DFT results

| formula | system | functional | remark | adsorption energy (negative if bound) [eV] |
|---|---|---|---|---|
| MoCl5 adsorbed on fluorinated β-Ga2O3(010), with 2.9 terminal F and 8.7 bridging F per nm² | coverage 0.73 per nm², intact | ωB97M-V//r²SCAN+rVV10 | not checked against measurements; the surface is metastable, as it has a lower form; at best metastable, as a reacted form is lower in r2SCAN+rVV10 | -1.88 |
| BF3 adsorbed at a hydroxylated wurtzite ZnO(0001) surface bearing 5.6 OH in bridging sites per nm² | intact molecule, surface coverage 0.92 nm^-2 | ωB97M-V//r²SCAN+rVV10 | not checked against measurements; the slab has an unscreened polarization field; a bond of the surface opens | -2.36 |